Computed values

* AuCoLi2O4 [Pm]: PBEsol mean distance from the Li site to its 6 nearest neighbours 2.257 Å